First-principles data

compound; system; functional; remark; result
hydroxylated hexagonal La2O3(0001), with 10.0 OH per nm²; "C atom (in CHO2; bonded to H and 2 O) of the adsorbed product of the step OH* + HCOOH → O2CH* + H2O, coverage 0.83 per nm²"; r²SCAN ΔSCF on r²SCAN+rVV10 geometries; "its lab check passed, but had no case like this; one of several forms of this termination; the surface is metastable, as it has a lower form; the product may have lower forms; a little less sure, as it converged slowly"; core-level C 1s binding energy (from the vacuum level of the adsorbate-free surface, calibrated to one measured line) 292.55 eV
hydroxylated monoclinic HfO2(-111), with 2.3 terminal OH and 2.3 bridging OH per nm²; "C atom (bonded to O and Ru; one of 2 alike) of intact adsorbed RuCpEt(CO)2, coverage 0.76 per nm²"; r²SCAN ΔSCF on r²SCAN+rVV10 geometries; its lab check passed, but had no case like this; core-level C 1s binding energy (from the vacuum level of the adsorbate-free surface, calibrated to one measured line) 292.67 eV
clean α-Al2O3(0001); C atom (bonded to N and 3 C) of intact adsorbed Ta(NtBu)(NEt2)3, adsorbed at an areal density of 0.73/nm²; HSE06 ΔSCF on r²SCAN+rVV10 geometries; "its lab check passed, but had no case like this; partly dissociated, with a bond stretched by over 18%"; core-level C 1s binding energy (from the vacuum level of the adsorbate-free surface, calibrated to one measured line) 291.58 eV
hydroxylated β-Ga2O3(010) at a terminal OH coverage of 5.8 nm⁻² and a bridging OH coverage of 5.8 nm⁻²; "C atom (in C4H13N2OSn; bonded to 3 H and N; one of 4 alike) of the adsorbed product of the step O-Sn(NMe2)3* + H2O → O-Sn(NMe2)2(OH)* + HNMe2 (earlier: Sn(NMe2)4 binds at O-H and loses NMe2 as HNMe2), adsorbed at an areal density of 0.73/nm²"; PBEsol ΔSCF on r²SCAN+rVV10 geometries; "its lab check passed, but had no case like this; the product may have lower forms"; core-level C 1s binding energy (from the vacuum level of the adsorbate-free surface, calibrated to one measured line) 290.78 eV
bare (111)-oriented palladium surface; "C atom (bonded to H and 2 C, and to Pd of the surface; one of 3 alike) of intact adsorbed pyridine, adsorbed at an areal density of 0.95/nm²"; r²SCAN ΔSCF on r²SCAN+rVV10 geometries; its lab check passed, but had no case like this; core-level C 1s binding energy (from the Fermi level, calibrated to one measured line) 284.22 eV
clean (10-10) surface of GaN; "C atom (in C5HF6O2; bonded to 3 F and C; C-F 1.34 to 1.35 Å, C-C 1.56 Å) of reacted hexafluoroacetylacetone (enol) (split into C5HF6O2 (on Ga and N) and H (on N)), adsorbed at an areal density of 1.01/nm²"; PBEsol ΔSCF on r²SCAN+rVV10 geometries; "its lab check passed, but had no case like this; other products may be lower"; core-level C 1s binding energy (from the vacuum level of the adsorbate-free surface, calibrated to one measured line) 296.35 eV
Si0.5Ge0.5(100)-(2×1), with one Cl on each dimer atom; "C atom (bonded to H and 2 C; one of 3 alike) of intact adsorbed pyridine, coverage 0.82 per nm²"; HSE06 ΔSCF on r²SCAN+rVV10 geometries; "one random arrangement of the alloy; a bond of the surface opens; less sure, as electrons probably drifted into a level that the hole pulls down"; core-level C 1s binding energy (from the vacuum level of the adsorbate-free surface, calibrated to one measured line) 291.43 eV
β-Si3N4(0001) surface with 6.0 NH2 and 6.0 NH groups per nm²; "C atom (in a molecule with no bond to the surface; bonded to 3 H and C; one of 8 alike) of intact adsorbed Hf(NEt2)4, adsorbed at an areal density of 0.67/nm²"; r²SCAN ΔSCF on r²SCAN+rVV10 geometries; its lab check passed, but had no case like this; core-level C 1s binding energy (from the vacuum level of the adsorbate-free surface, calibrated to one measured line) 289.17 eV
pristine p(2×2)-reconstructed Ge(100) with buckled dimers; C atom (bonded to 2 C and Co, and to Ge of the surface) of intact adsorbed dicobalt hexacarbonyl tert-butylacetylene, adsorbed at an areal density of 0.78/nm²; HSE06 ΔSCF on r²SCAN+rVV10 geometries; "its lab check passed, but had no case like this; partly dissociated, with a bond stretched by over 18%"; core-level C 1s binding energy (from the vacuum level of the adsorbate-free surface, calibrated to one measured line) 288.70 eV
bare Mo(110); C atom (bonded to 3 C, and to Mo of the surface) of intact adsorbed (2,4-dimethylpentadienyl)(ethylcyclopentadienyl)ruthenium, coverage 0.89 per nm²; RPBE ΔSCF on r²SCAN+rVV10 geometries; "its lab check passed, but had no case like this; partly dissociated, with a bond stretched by over 18%"; core-level C 1s binding energy (from the Fermi level, calibrated to one measured line) 284.12 eV
(101)-oriented α-cristobalite SiO2 with 4.9 × 10¹⁴ surface OCH3 groups/cm²; "C atom (in CH3; bonded to 3 H, and to C of the surface) of reacted AlMe3 (split into C2H6Al (on O) and C2H6 (with CH3 from the slab, with no bond to the surface)), adsorbed at an areal density of 0.61/nm²"; r²SCAN ΔSCF on r²SCAN+rVV10 geometries; "its lab check passed, but had no case like this; other products may be lower"; core-level C 1s binding energy (from the vacuum level of the adsorbate-free surface, calibrated to one measured line) 289.15 eV
bare wurtzite ZnO(10-10); "C atom (in C2H5Zn; bonded to 3 H and C) of the adsorbed product of the step ZnEt2 → ZnEt* + Et*, coverage 0.75 per nm²"; r²SCAN ΔSCF on r²SCAN+rVV10 geometries; "its lab check passed, but had no case like this; the product may have lower forms"; core-level C 1s binding energy (from the vacuum level of the adsorbate-free surface, calibrated to one measured line) 290.05 eV
bare CoSi2(111), ending in a Si-Co-Si trilayer; "C atom (bonded to H, 2 C and Ni; one of 6 alike) of intact adsorbed NiCp2, coverage 0.91 per nm²"; r²SCAN ΔSCF on r²SCAN+rVV10 geometries; "its lab check passed, but had no case like this; partly dissociated, with a bond stretched by over 18%"; core-level C 1s binding energy (from the Fermi level, calibrated to one measured line) 284.28 eV
TaN(100) (cubic, clean, distorted); C atom (bonded to 3 H and Al) of intact adsorbed AlMe2(OiPr), adsorbed at an areal density of 0.65/nm²; PBEsol ΔSCF on r²SCAN+rVV10 geometries; "its lab check passed, but had no case like this; the thin slab distorts; the surface is metastable, as it has a lower form; the slab is probably too thin, so it may be 0.4 eV off; the hole is probably overscreened in this small cell"; core-level C 1s binding energy (from the Fermi level, calibrated to one measured line) 284.68 eV
Y2O3(111) (bixbyite, hydroxylated, bridging OH: 3.1 nm⁻²); "C atom (in C2H6Al; bonded to 3 H and Al; C-Al 1.99 Å) of the adsorbed product of the step O-H* + AlMe3 → O-AlMe2* + CH4, adsorbed at an areal density of 0.52/nm²"; r²SCAN ΔSCF on r²SCAN+rVV10 geometries; "its lab check passed, but had no case like this; the product may have lower forms"; core-level C 1s binding energy (from the vacuum level of the adsorbate-free surface, calibrated to one measured line) 287.49 eV
bare (111)-oriented platinum surface; "C atom (bonded to H and 2 C, and to Pt of the surface; one of 3 alike) of intact adsorbed pyridine, adsorbed at an areal density of 0.94/nm²"; r²SCAN ΔSCF on r²SCAN+rVV10 geometries; its lab check passed, but had no case like this; core-level C 1s binding energy (from the Fermi level, calibrated to one measured line) 284.33 eV
clean C54-TiSi2(001); "C atom (bonded to 3 H and N; one of 4 alike) of intact adsorbed Hf(NEtMe)4, adsorbed at an areal density of 0.64/nm²"; PBEsol ΔSCF on r²SCAN+rVV10 geometries; "its lab check passed, but had no case like this; the thin slab distorts; the surface is metastable, as it has a lower form"; core-level C 1s binding energy (from the Fermi level, calibrated to one measured line) 285.51 eV
bare monoclinic ZrO2(-111); "C atom (bonded to 3 H and C; one of 4 alike) of intact adsorbed Zr(NEtMe)4, coverage 0.75 per nm²"; PBEsol ΔSCF on r²SCAN+rVV10 geometries; its lab check passed, but had no case like this; core-level C 1s binding energy (from the vacuum level of the adsorbate-free surface, calibrated to one measured line) 289.75 eV
clean NiSi(010) slab (Miller indices referred to the Pnma cell with b shortest); C atom (bonded to 2 H, C and Zn, and to Ni of the surface) of intact adsorbed ZnEt2, adsorbed at an areal density of 0.44/nm²; RPBE ΔSCF on r²SCAN+rVV10 geometries; "its lab check passed, but had no case like this; the thin slab distorts; the surface is metastable, as it has a lower form; at best metastable, as a reacted form is lower"; core-level C 1s binding energy (from the Fermi level, calibrated to one measured line) 283.57 eV
sandwich of non-crystalline Al2O3 between molybdenum (110) slabs enriched in oxygen by 6.2 atoms per nm²; "added C atom (bonded to 5 Mo at 1.97 to 2.18 Å; in the electrode's outer plane) at interstitial C (in the electrode's outer plane) in a stack"; LAK ΔSCF on r²SCAN geometries; "atoms' shifts narrowly missed their lab check; one small model of the interface; the stack has a lower, rebuilt form; includes a wider rearrangement of the stack; the oxide's binding energies are probably too high"; core-level C 1s binding energy (from the Fermi level, calibrated to one measured line) 282.56 eV
(2×2)-O_hcp/Ru(0001) at θ_O = 0.25; "C atom (bonded to 2 H, N and C; one of 2 alike) of intact adsorbed HNEt2, adsorbed at an areal density of 0.99/nm²"; RPBE ΔSCF on r²SCAN+rVV10 geometries; its lab check passed, but had no case like this; core-level C 1s binding energy (from the Fermi level, calibrated to one measured line) 285.46 eV
bare (0001)-oriented cobalt surface; "C atom (in C2H5; bonded to 3 H and C, and to Co of the surface) of the adsorbed product of the step ZnEt* → Zn* + Et* (earlier: ZnEt2 dissociates at its bond to Et), adsorbed at an areal density of 1.19/nm²"; RPBE ΔSCF on r²SCAN+rVV10 geometries; "its lab check passed, but had no case like this; the product may have lower forms"; core-level C 1s binding energy (from the Fermi level, calibrated to one measured line) 284.80 eV
bare (110)-oriented tantalum surface; "C atom (in C4H12NSi; bonded to 3 H and N; one of 2 alike) of reacted SiMe2(NMe2)2 (split into C4H12NSi (on Ta), C2H5N (on Ta) and H (on Ta)), adsorbed at an areal density of 0.81/nm²"; r²SCAN ΔSCF on r²SCAN+rVV10 geometries; "its lab check passed, but had no case like this; other products may be lower"; core-level C 1s binding energy (from the Fermi level, calibrated to one measured line) 285.65 eV
anatase TiO2(001) hydroxylated to 4.7 terminal OH groups/nm²; "C atom (bonded to 2 H and 2 C; one of 2 alike) of intact adsorbed BuOH, adsorbed at an areal density of 0.78/nm²"; HSE06 ΔSCF on r²SCAN+rVV10 geometries; the real surface's full reconstruction is left out; core-level C 1s binding energy (from the vacuum level of the adsorbate-free surface, calibrated to one measured line) 290.39 eV